We ran rev-vdW-DF2 on the band of the bend of OH bonded to Si (mixed with the Si-O stretch of OH bonded to Si; the 3rd highest in wavenumber of 4 such; 2 modes per cell) on amorphous SiO2 with 4.1 OH per nm² (1.5 nm² cell) (remark: not checked against measurements; one small patch, and a learned potential made the glass) and found that its infrared intensity I⊥ (per cell, field perpendicular to the surface plane) is 220 km/mol.
When the band of the Si-H stretch of SiH bonded to two Si (one mode per cell) at the reacting site after the step Cl* + H* → HCl(g) (with both atoms from the first of two neighbouring top atoms that aren't dimerised (SiH-Cl and SiH-H); each site atom also has an outer H) on otherwise H-covered Si(001)-2×1 (2.4 nm² cell) is calculated with rev-vdW-DF2 (remark: not checked against measurements; the product may have lower forms), the infrared intensity I⊥ (per cell, field perpendicular to the surface plane) is 14 km/mol.